Calculated properties

gaseous GeF2Br2, name: dibromodifluorogermane by ωB97M-V//ωB97X-D3(BJ) → Br 4p share of the extra electron's orbital in the relaxed anion 49 %, Ge 4s share of the extra electron's orbital in the relaxed anion 30 %, Ge 4p share of the extra electron's orbital in the relaxed anion 10 %, F 2p share of the extra electron's orbital in the relaxed anion 7 %, root-mean-square radius of the extra electron's orbital in the relaxed anion 2.4 Å
gaseous SO2Br2, name: dibromodioxosulfur by ωB97M-V//ωB97X-D3(BJ) → Br 4p share of the extra electron's orbital in the relaxed anion 59 %, S 3s share of the extra electron's orbital in the relaxed anion 14 %, O 2p share of the extra electron's orbital in the relaxed anion 14 %, S 3p share of the extra electron's orbital in the relaxed anion 9 %, root-mean-square radius of the extra electron's orbital in the relaxed anion 2.4 Å
gaseous BrF4, name: bromine tetrafluoride by ωB97M-V//ωB97X-D3(BJ) → Br 4p share of the extra electron's orbital in the relaxed anion 54 %, F 2p share of the extra electron's orbital in the relaxed anion 45 %, root-mean-square radius of the extra electron's orbital in the relaxed anion 1.6 Å